MACE-MPA-0 (machine-learned potential) run on ZnMg₆S₇ (R-3m, No. 166), neutral antisite S on the Mg sublattice (site 3 of 3), pure-element reservoirs, 42-atom supercell finished: defect formation enthalpy ΔHf = 5.17 eV
SevenNet-0+D3(BJ) (machine-learned potential) run on Nb₂LiNaO₆ (R3, No. 146), F replacing O (4-fold site), 1 of 24 replaced finished: energy of substitution = -0.77 eV
DFT-HSE06 run on YInScAlN4 (Cm) finished: computed band gap = 2.76 eV
DFT-PBE run on RuSc₂LaO₆ (R3, No. 146), Zr replacing Sc (site 2 of 2), 25% Zr-doped finished: net magnetic moment of the simulation cell (spin only) = 1 μ_B, largest single-site spin moment (m_max) = 0.585 μ_B
DFT-PBE run on theta-Al₂O₃, (110) facet, 8.6 Å thin film finished: E_surf = 1.79 J m⁻²; vs experiment: Al2O3 (phase not stated): mean surface energy = 0.905 J/m² (face)
DFT-PBEsol run on FePtNi2 (Pmmm), (110) surface, 4.2 Å film finished: E_surf = 2.05 J m⁻²
DFT-PBE run on TiZn₄SiO₈ (F-43m, No. 216) (remark: doubtful: it includes the strain energy of another functional's geometry) finished: formation energy = -1.94 eV per atom
DFT-PBEsol run on HfS₂, neutral missing S atom in a sheet, 36-site supercell finished: electron work function = 4.99 eV
DFT-PBE run on MoW₂Ge₂Si₄ (Cm, No. 8), neutral antisite Mo on the Ge sublattice (next to 3 Ge, 3 Mo, 2 Si and 2 W), 27-site supercell finished: D(E) averaged from about 0.4 eV below to about 0.4 eV above EF = 0.303 states/eV per atom
PBE+D3(BJ) run on Sb₂OTe₂ (C2/m, No. 12), neutral antisite Sb on the Te sublattice (site 2 of 2), 30-site supercell finished: avg. 1NN radial relaxation around the defect (+ outward, − inward) = -0.106 Å, max. displacement of host atoms = 0.153 Å
DFT-PBEsol run on chalcopyrite InCuSe₂, neutral antisite Cu on the Se sublattice, 32-site supercell finished: avg. 1NN radial relaxation around the defect (+ outward, − inward) = -0.035 Å, max. displacement of host atoms = 0.393 Å
DFT-r2SCAN run on TiCdCu₂S₄ (I-42m, No. 121), neutral native Ti interstitial, 32-site supercell (remark: doubtful: the moment doesn't fit the electron count, so bands are partly filled on this k-mesh) finished: net magnetic moment of the simulation cell (spin only) = 1.778 μ_B, largest single-site spin moment (m_max) = 0.423 μ_B